First-principles data

At the HSE06 level, tetragonal HgZnTe2 [P-4m2] (remark: without LO-TO splitting) shows a highest phonon wavenumber at q = 0 (without LO–TO splitting) of 179 cm^-1.
According to PBEsol, monoclinic In2AsAlSb4 [Pm] has a mean density of states in a window of roughly ±0.2 eV centred on E_F of 0.089 states/eV per atom.
According to PBEsol, trigonal Cd2HgS2Te [P3m1] has a lowest ω_opt(Γ) (< 0 if imaginary) of 21.47 cm^-1.
According to r²SCANh, cubic KNaTa2O6 [Fm-3m] has a computed smallest valence-to-conduction band gap at the same k-point of 3.463 eV.
At the r²SCAN+rVV10 level, cubic Y2PdAg [Fm-3m] shows an atomic volume of 22.2 Å³ per atom.
According to LDA (VWN), SrZn2O3 [Immm] has a computed smallest valence-to-conduction band gap at the same k-point of 1.899 eV.
At the SG4 level, monoclinic Sr2ThAg2S5 [C2/m] shows a computed smallest valence-to-conduction band gap at the same k-point of 1.353 eV.
According to B1WC, rhombohedral Ba2LaTaO6 [R-3] (+2.4% (10-10) biaxial strain, out-of-plane dimension fixed) has a computed smallest valence-to-conduction band gap at the same k-point of 4.893 eV.
According to PET-OMat-S (machine-learned potential), trigonal GaSnO3 [P-31m] has a B_0 of 95 GPa.
At the LDA level, La2AuAg3 [Pmm2] (at 2 GPa) shows a mean density of states in a window of roughly ±0.2 eV centred on E_F of 0.839 states/eV per atom.
At the BEEF-vdW level, tetragonal La3Ni2Au [P4/mmm] (remark: without LO-TO splitting) shows a highest phonon wavenumber at q = 0 (without LO–TO splitting) of 117 cm^-1.
According to r²SCAN+D3(BJ), rhombohedral CAl4Cl6O [R3m] has a lowest ω_opt(Γ) (< 0 if imaginary) of -95.65 cm^-1.
At the LDA level, monoclinic MgPb2SnTe4 [P2/m] shows an atomic volume of 30.2 Å³ per atom.
At the M11 level, hexagonal GeSiC2 [P-6m2] ([11-20] axis strained uniaxially by -0.5%) shows a computed smallest valence-to-conduction band gap at the same k-point of 6.735 eV.
According to TM, B4 magnesium monoxide has a computed band gap E_g of 3.41 eV. As measured, MgO (Fm-3m) has a band gap of 7.7 eV (direct, optical).
According to PET-OMat-S (machine-learned potential), tetragonal MgY2Li [P4mm] has an enthalpy of formation of 0.01 eV per atom.
According to PBEsol, IrO2 [P42/mnm] (-2% uniaxial strain along [100]) has a mean density of states in a window of roughly ±0.2 eV centred on E_F of 0.474 states/eV per atom, an energy difference ΔE with respect to the unstrained lattice of 1.239 meV per atom and a stress along the uniaxial loading direction (positive for tension) of -1.874 GPa.
At the evGW0@PBEsol level, monoclinic CsKBe2Br6 [Cm] shows a computed band gap E_g of 6.94 eV.
According to r2SCAN, triclinic SrPtSe6 [P-1] (remark: doubtful) has a ⟨ε_∞⟩ of 7.667 and a long-wavelength index of refraction (isotropic average) of 2.769.
At the PBEsol level, hexagonal AgCu2Sn2 [P-6m2] (in the PdCu2Sn2 lattice) shows a ρλ product along [001] of 12.23 10⁻¹⁶ Ω m².
At the PET-OMAD-S+D3(BJ) (machine-learned potential) level, tetragonal CsKTeBr4I2 [I-4m2] shows a Γ-point frequency of the computational cell's topmost phonon branch of 200.3 cm^-1.
According to HSE06, tetragonal Mg4SSe2Te [P-4m2] has a computed smallest valence-to-conduction band gap at the same k-point of 3.037 eV.
At the PBEsol level, orthorhombic CrMo2Os6Si3 [Immm] (in the CrMo2Fe6Si3 lattice) shows an average nearest-neighbor distance of 2.406 Å and an avg. NN distance at the Os site (14 neighbors) of 2.615 Å.
At the HSE06 level, SrAs3 [C2/m] shows an atomic volume of 25.3 Å³ per atom.